DFT results

ωB97M(2)//PBE0-D3(BJ) gives the gas-phase reaction AlF3 + H2O → AlF2(OH) + HF (remark: not checked against measurements) a ΔH_298K for the reaction of 38.1 kJ mol⁻¹. ωB97M(2)//PBE0-D3(BJ) gives the gas-phase reaction Cu(dmap)2 → Cu(dmap) + dmap (dmap: 1-dimethylamino-2-propoxide) (remark: not checked against measurements) a ΔH_298K of reaction of 349.2 kJ mol⁻¹. r²SCAN-D4//PBE0-D3(BJ) gives the gas-phase reaction Ta(NEt2)5 + H2O → Ta(NEt2)4(OH) + HNEt2 (remark: not checked against measurements) a ΔH_298K for the reaction of -65.0 kJ mol⁻¹. ωB97M-V//ωB97X-D3(BJ) predicts that the gas-phase reaction Si(CH3)3(OCH3) + cyclo[CH2SiH2CH2SiH2] → Si(CH3)3(CH2SiH2CH2SiH2OCH3) (second reactant: a molecular model of a carbosilane ring of two Si; surface modeled: a low-k organosilicate) (remark: not checked against measurements) has a 298 K reaction enthalpy of -86.0 kJ mol⁻¹, a Gibbs free energy of reaction at 100 °C and 1 bar of -24.3 kJ mol⁻¹, a Gibbs free energy of reaction at 200 °C and 1 bar of -6.6 kJ mol⁻¹, a Gibbs free energy of reaction at 300 °C and 1 bar of 11.2 kJ mol⁻¹ and a Gibbs free energy of reaction at 400 °C and 1 bar of 29.0 kJ mol⁻¹. optB88-vdW//PBE0-D3(BJ) predicts that the gas-phase reaction CH3NH2 → CH2NH + H2 (remark: not checked against measurements) has a ΔH_298K of reaction of 97.1 kJ mol⁻¹. PBE0-D3(BJ) gives the gas-phase reaction Lu(OiPr)3 → LuH(OiPr)2 + Me2CO (remark: not checked against measurements) a ΔH_298K for the reaction of 217.2 kJ mol⁻¹ and a reaction entropy at 298 K and 1 bar of 173 J/(mol K). ωB97M-V//ωB97X-D3(BJ) predicts that the gas-phase reaction Al(CH3)3 + Si(NH2)(OSiH3)3 → Al(CH3)2(NH2) + Si(CH3)(OSiH3)3 (second reactant: a molecular model of an amino group on oxide; surface modeled: silicon oxynitride) (remark: not checked against measurements) has a 298 K reaction enthalpy of -40.3 kJ mol⁻¹, a Gibbs free energy of reaction at 100 °C and 1 bar of -31.8 kJ mol⁻¹, a Gibbs free energy of reaction at 200 °C and 1 bar of -30.3 kJ mol⁻¹, a Gibbs free energy of reaction at 300 °C and 1 bar of -28.9 kJ mol⁻¹ and a Gibbs free energy of reaction at 400 °C and 1 bar of -27.6 kJ mol⁻¹. PBE0-D3(BJ) gives the gas-phase reaction Zr(tBu)4 → ZrH(tBu)3 + Me2C=CH2 (remark: not checked against measurements) a ΔH_298K for the reaction of 95.9 kJ mol⁻¹ and a reaction entropy at 298 K and 1 bar of 184 J/(mol K). RPBE//PBE0-D3(BJ) predicts that the gas-phase reaction SiH3CH3 → CH3 + SiH3 (remark: not checked against measurements) has a ΔH_298K of reaction of 332.5 kJ mol⁻¹. optB88-vdW//PBE0-D3(BJ) gives the gas-phase reaction CHCCHCHCCH → CHCCHCHCC + H (remark: not checked against measurements) a ΔH_298K of reaction of 511.1 kJ mol⁻¹. ωB97M-V//PBE0-D3(BJ) gives the gas-phase reaction Ga(OtBu)3 → Ga(OH)(OtBu)2 + Me2C=CH2 (remark: not checked against measurements) a ΔH_298K for the reaction of 64.9 kJ mol⁻¹, a reaction Gibbs free energy at 298 K and 1 bar of 5 kJ mol⁻¹, a reaction Gibbs free energy at 500 K and 1 bar of -38 kJ mol⁻¹ and a reaction Gibbs free energy at 700 K and 1 bar of -81 kJ mol⁻¹. ωB97M-V//ωB97X-D3(BJ) predicts that the gas-phase protolysis Rh(acac)3 + HI → Rh(acac)2I + Hacac (Hacac: acetylacetone (enol), acac: acetylacetonate) (remark: this method missed its lab check on transition metals' reaction enthalpies) has a 298 K reaction enthalpy of 31.4 kJ mol⁻¹, a Gibbs free energy of reaction at 100 °C and 1 bar of 11.4 kJ mol⁻¹, a Gibbs free energy of reaction at 200 °C and 1 bar of 5.6 kJ mol⁻¹, a Gibbs free energy of reaction at 300 °C and 1 bar of -0.2 kJ mol⁻¹ and a Gibbs free energy of reaction at 400 °C and 1 bar of -5.9 kJ mol⁻¹. PBE0-D3(BJ) predicts that the gas-phase reaction TiCp2(OiPr)2 → TiCp2(OH)(OiPr) + propene (remark: not checked against measurements) has a ΔH_298K for the reaction of 76.3 kJ mol⁻¹ and a reaction entropy at 298 K and 1 bar of 194 J/(mol K). CCSD(T)//PBE0-D3(BJ) gives the gas-phase reaction Ti(NMe2)3(OMe) → TiH(NMe2)3 + HCHO (remark: not checked against measurements) a ΔH_298K for the reaction of 243.9 kJ mol⁻¹. ωB97M(2)//PBE0-D3(BJ) gives the gas-phase reaction WEt6 + NH3 → WEt5(NH2) + C2H6 (remark: not checked against measurements) a ΔH_298K for the reaction of -114.3 kJ mol⁻¹. r²SCAN-D4//ωB97X-D3(BJ) gives the gas-phase silylation reaction AlF₃ + SiHCl₃ → Al(SiCl₃)F₂ + HF (remark: not checked against measurements) a 298 K reaction enthalpy of 173.7 kJ mol⁻¹. ωB97M-V//ωB97X-D3(BJ) predicts that the gas-phase reaction HfCpCl3 + Si(OH)2(OSiH3)2 → Hf(OSi(OH)(OSiH3)2)Cl3 + CpH (second reactant: a molecular model of a geminal silanol; surface modeled: silica) (remark: not checked against measurements; the new group bends back onto the metal, which a surface may not allow) has a 298 K reaction enthalpy of 2.9 kJ mol⁻¹, a Gibbs free energy of reaction at 100 °C and 1 bar of 12.8 kJ mol⁻¹, a Gibbs free energy of reaction at 200 °C and 1 bar of 16.2 kJ mol⁻¹, a Gibbs free energy of reaction at 300 °C and 1 bar of 19.7 kJ mol⁻¹ and a Gibbs free energy of reaction at 400 °C and 1 bar of 23.3 kJ mol⁻¹. ωB97M-V//ωB97X-D3(BJ) predicts that the gas-phase reaction Si(CH3)3(OCH3) + Si(OH)2(OSiH3)2 → Si(CH3)3(OSi(OH)(OSiH3)2) + CH3OH (second reactant: a molecular model of a geminal silanol; surface modeled: silica) (remark: not checked against measurements) has a 298 K reaction enthalpy of -24.0 kJ mol⁻¹, a Gibbs free energy of reaction at 100 °C and 1 bar of -17.0 kJ mol⁻¹, a Gibbs free energy of reaction at 200 °C and 1 bar of -14.2 kJ mol⁻¹, a Gibbs free energy of reaction at 300 °C and 1 bar of -11.4 kJ mol⁻¹ and a Gibbs free energy of reaction at 400 °C and 1 bar of -8.3 kJ mol⁻¹. ωB97M-V//PBE0-D3(BJ) gives the gas-phase reaction TaI5 + HF → TaFI4 + HI a ΔH_298K for the reaction of -49.2 kJ mol⁻¹, a reaction Gibbs free energy at 298 K and 1 bar of -54 kJ mol⁻¹, a reaction Gibbs free energy at 500 K and 1 bar of -58 kJ mol⁻¹ and a reaction Gibbs free energy at 700 K and 1 bar of -63 kJ mol⁻¹. ωB97M-V//ωB97X-D3(BJ) predicts that the gas-phase reaction Hf(CH3)2Cp2 + HOSiH2OSiH2OH → Hf(OSiH2OSiH2OH)(CH3)2Cp + CpH (second reactant: a molecular model of a pair of neighbouring silanols; surface modeled: silica) (remark: not checked against measurements; the new group bends back onto the metal, which a surface may not allow) has a 298 K reaction enthalpy of -21.1 kJ mol⁻¹, a Gibbs free energy of reaction at 100 °C and 1 bar of -18.1 kJ mol⁻¹, a Gibbs free energy of reaction at 200 °C and 1 bar of -17.1 kJ mol⁻¹, a Gibbs free energy of reaction at 300 °C and 1 bar of -15.9 kJ mol⁻¹ and a Gibbs free energy of reaction at 400 °C and 1 bar of -14.7 kJ mol⁻¹. r²SCAN-D4//ωB97X-D3(BJ) predicts that the gas-phase reaction Zr(N(CH3)2)4 + cyclo[OSiH2OSiH2] → Zr(OSiH2OSiH2N(CH3)2)(N(CH3)2)3 (second reactant: a molecular model of a siloxane ring of two Si; surface modeled: silica) (remark: not checked against measurements; the new group bends back onto the metal, which a surface may not allow) has a 298 K reaction enthalpy of -193.9 kJ mol⁻¹. PBE0-D3(BJ)//ωB97X-D3(BJ) gives the gas-phase reaction Si(OCH3)3(CH2CH2CH3) + Si(O)(OSiH3)3 → Si(OCH2)(OCH3)2(CH2CH2CH3) + Si(OH)(OSiH3)3 (second reactant: a molecular model of a non-bridging oxygen, which is an Si-O radical; surface modeled: silica) (remark: not checked against measurements) a 298 K reaction enthalpy of -108.2 kJ mol⁻¹. r²SCAN-D4//PBE0-D3(BJ) gives the gas-phase reaction AsH2(NHMe) → AsH + MeNH2 (remark: not checked against measurements) a ΔH_298K for the reaction of 124.7 kJ mol⁻¹. PBE0-D3(BJ)//ωB97X-D3(BJ) predicts that MoOF₄ + SiH₂Cl₂ → MoH(O)F₃ + SiHCl₂F (gas-phase ligand exchange) (remark: not checked against measurements) has a 298 K reaction enthalpy of -27.6 kJ mol⁻¹. optB88-vdW//PBE0-D3(BJ) predicts that the gas-phase reaction CH3C(CH2)NH2 → CH2C(CH2)NH2 + H (remark: not checked against measurements) has a ΔH_298K of reaction of 363.7 kJ mol⁻¹. PBE0-D3(BJ) gives the gas-phase reaction Zn(iPr)2 + H2O → Zn(iPr)(OH) + C3H8 (remark: not checked against measurements) a ΔH_298K for the reaction of -80.8 kJ mol⁻¹ and a reaction entropy at 298 K and 1 bar of 23 J/(mol K). ωB97M(2)//PBE0-D3(BJ) gives the gas-phase reaction AsH2(NEt2) → AsH2(NHEt) + C2H4 (remark: not checked against measurements) a ΔH_298K for the reaction of 75.3 kJ mol⁻¹. PW6B95-D3(BJ)//ωB97X-D3(BJ) gives vapor-phase SiCl₂ insertion into a bond of InCl₃ producing In(SiCl₃)Cl₂ a 298 K reaction enthalpy of -163.3 kJ mol⁻¹. PBE0-D3(BJ) gives the gas-phase reaction WOCl → WO + Cl (remark: spin-orbit coupling is treated only roughly; a ground state's spin is unsure) a ΔH_298K of reaction of 462.5 kJ mol⁻¹ and a reaction entropy at 298 K and 1 bar of 91 J/(mol K). PBE0-D3(BJ) predicts that the gas-phase reaction ZrCp2Cl2 → ZrCpCl2 + Cp (remark: not checked against measurements) has a ΔH_298K of reaction of 361.1 kJ mol⁻¹ and a reaction entropy at 298 K and 1 bar of 222 J/(mol K). CCSD(T)//PBE0-D3(BJ) gives the gas-phase reaction As(OiPr)3 → As(OH)(OiPr)2 + propene (remark: not checked against measurements) a ΔH_298K for the reaction of 60.1 kJ mol⁻¹. ωB97M-V//PBE0-D3(BJ) predicts that the gas-phase reaction As(OtBu)3 → As(OH)(OtBu)2 + Me2C=CH2 (remark: not checked against measurements) has a ΔH_298K for the reaction of 58.0 kJ mol⁻¹, a reaction Gibbs free energy at 298 K and 1 bar of -1 kJ mol⁻¹, a reaction Gibbs free energy at 500 K and 1 bar of -43 kJ mol⁻¹ and a reaction Gibbs free energy at 700 K and 1 bar of -85 kJ mol⁻¹.